Computed values

| formula | space group | case | method | remark | result |
|---|---|---|---|---|---|
| wurtzite GaN alloyed with Sc at 20.8% of the cation sites | - | relaxed lattice parameters and positions (zero stress), one Ga38Sc10N48 SQS, no configurational averaging | r2SCAN+rVV10 | - | mean basal-plane Born effective charge of Ga (⊥ c) 2.68 e; Z*33(Ga), mean, with axis 3 along c 2.78 e; mean basal-plane Born effective charge of Sc (⊥ c) 3.02 e; Z*33(Sc), mean, with axis 3 along c 3.29 e; mean basal-plane Born effective charge of N (⊥ c) -2.75 e; Z*33(N), mean, with axis 3 along c -2.89 e |
| the reaction RhCp(CO)2* + O* → Rh(cyclo[CCHCHCHCH])(CO)2* + OH* on Rh(111) precovered with 5.1 O per nm² | - | 1.57 nm² cell | harmonic transition-state theory on rev-vdW-DF2 | this method missed its lab check on clean surfaces' barriers; may be too fast, as any rise to the separated fragments isn't counted | log10 of the forward reaction rate per site in s⁻¹ at unit coverages and 200 °C -3.8; log10 of the forward reaction rate per site in s⁻¹ at unit coverages and 300 °C -0.9; log10 of the forward reaction rate per site in s⁻¹ at unit coverages and 400 °C 1.2 |
| α-cristobalite SiO2(101) with 4.9 single silanols per nm² | - | reaction O-H* + ZrCp(NMe2)3 → O-Zr(C5H5)(NMe2)2* + HNMe2 (first ligand exchange), 1.63 nm² cell | r2SCAN+rVV10 | the saddle covers only a later part of the step | zero-point contribution to the forward activation energy, from the start of the path 0.01 eV; zero-point vibrational contribution to the energy of the activated complex, relative to the separated reactants 0.10 eV |
| ordered Hf0.5Zr0.5O2 | P-1, no. 2 | Li interstitial, alloy with ordered site occupancies | r²SCAN | a lower state may be missing | number of unpaired electrons (q = +1) 0.0; number of unpaired electrons (q = 0) 1 |